Simulation summary

B1 HfC
functional: r2SCAN
electrical resistivity at 300 K: 13 μΩ·cm
observed: resistivity = 45 μΩ cm (rock salt)

Be5Zr (space group P6/mmm, #191)
functional: r2SCAN+rVV10
heat of formation: -0.3 eV/atom

KICl2 (space group P6_3/mmc, #194)
functional: PBE
magnetic moment per atom: 0.0 Bohr magnetons per atom

YCCl (space group C2/m, #12)
functional: r2SCAN+rVV10
v_F (rms): 7.13 10⁵ m/s
smallest principal plasma frequency: 0.41 eV
max. eigenvalue of the ω_p tensor: 5.52 eV
average in-plane plasma frequency: 4.84 eV

ordered Cs0.5K0.5PdSe2 (space group C222_1, #20)
functional: HSE06
calculated E_g: 1.7 eV

Ni4LaSrAs2P2 (space group P4/mmm, #123)
functional: r2SCAN
shear modulus: 43 GPa
elastic modulus (E): 109 GPa

BaRbI3 (space group Pnma, #62), temperature: 250
functional: Boltzmann equation in PET-MAD, on a structure that the potential relaxed and DFT didn't
coherence fraction κ_C/κ_L at 250 K (MLIP, BTE): 25 %
relative contribution of four-phonon processes to the scattering of heat-carrying modes at 250 K, from the Boltzmann transport equation with a machine-learned potential: 13 %
Λ_50 at 250 K (phonon BTE, MLIP): 6.7 nm

ReTaO6 (space group R3, #146)
functional: r2SCAN
high-frequency relative permittivity: 6.06
lowest optical phonon frequency: 53 cm^-1
wavenumber of the highest vibrational mode at the Brillouin zone center with TO–LO splitting: 1049 cm^-1
spectral width with ε′ < 0 between 770 and 1250 cm⁻¹: 157 cm^-1

RhPdO2 (space group P6_3/mmc, #194)
functional: phonons alone in r2SCAN, at 300 K
electron mean free path λ at room temperature (r2SCAN): 18.5 nm

V2OBr4 (space group C2/m, #12)
functional: r2SCAN+rVV10
electron DOS mass: 16.04 m_0
effective electron mass m_n* in the direction of lowest mass: 15.43 m_0
electron effective mass in the heaviest direction: 36.58 m_0
CB to CB+1 separation ΔE at the CBM k-point: 0.10 eV
hole DOS mass: 5.75 m_0
effective hole mass m_h* along the direction of smallest mass: 3.65 m_0

BiSeI (space group Pnma, #62)
functional: r2SCAN, of the electrons alone, at long wavelengths
birefringence: 0.392
RI: 3.221

NbAlBa2O6 (space group Fm-3m, #225), temperature: 600, bands: hse06, doping: 21
functional: Boltzmann transport at a constant relaxation time (r2SCAN's bands fitted to HSE06's, with spin-orbit coupling)
n-type Seebeck coefficient S (CRTA, n = 10²¹ cm⁻³, T = 600 K): -184 μV/K
conductivity mass for n-type doping of 10²¹ cm⁻³ at 600 K: 1.42 m_0
Fermi surface complexity factor at an electron concentration of 10²¹ cm⁻³ and 600 K: 5.0
n-type PF_max (600 K, τ = 10 fs): 66.8 μW/(cm K²)
maximum n-type power factor along the best axis at 600 K (τ = 10 fs): 66.8 μW/(cm K²)
ratio of the maximum n-type power factor along the best axis to the worst-axis power factor at the same carrier concentration and 600 K: 1.0

BeRu (space group Cmcm, #63)
functional: r2SCAN
heat of formation: -0.2 eV/atom

ordered Sn0.5Ge0.5Se (space group Pmc2_1, #26)
functional: r2SCAN+rVV10
heat of formation: -0.3 eV/atom

SnRb2I2Br4 (space group I4/m, #87)
functional: r2SCAN+rVV10, averaged at 300 K
avg. m_h*: 1.52 m_0

ZnCdGeSe4 (space group I-4, #82)
functional: r2SCAN+rVV10
atomic volume: 25 Å^3/atom